Simulation summary

t-Hf0.5Zr0.5O2 (110) slab in vacuum (P42/nmc, 6 cation layers), cations ordered in alternating Hf and Zr planes, 1 H2O added to each face of the 26 Å² surface cell, Miller indices for a 3.6 × 3.6 × 5.2 Å cell
functional: r²SCAN on r²SCAN+rVV10 geometries
remark: not checked against measurements; it may have no barrier to the lower form; sensitive to the arrangement of H; only metastable
magnitude of the difference between its faces' vacuum levels: 0.02 eV

bare TiN(100) surface, reaction [C4H7O]* + Ru(chd)(CO)3 → [C4H7O]Ru(chd)(CO)2* + CO (Ru(chd)(CO)3 = tricarbonyl(1,3-cyclohexadiene)ruthenium) at a full inhibitor layer of butanal (bound by butanal → C4H7O* + ½ H2; 5.6 per nm²), 1.78 nm² supercell
functional: rev-vdW-DF2//r²SCAN+rVV10
remark: not checked against measurements; from a constrained structure, not a true saddle; its electronic state is in doubt
activation barrier (from the adsorbed state): 5.08 eV

dissociative electron ionisation of an isolated PbBr2 molecule giving neutral PbBr, Br⁺ and 2 outgoing electrons
functional: ωB97M-V//ωB97X-D3(BJ)
remark: not checked against measurements
thermochemical threshold energy at 0 K: 14.49 eV

scandium monogermanide (Cmcm), monocrystalline with (100) top facet, current flow along [001], zero surface specularity
functional: r²SCAN + a Boltzmann size-effect model
remark: not checked against measurements; its bulk resistivity comes from a calculation that missed its lab check
thin-film resistivity at 295 K (5 nm thick): 14.4 μΩ cm
thin-film resistivity at 295 K (10 nm thick): 12.7 μΩ cm
thin-film resistivity at 295 K (20 nm thick): 11.8 μΩ cm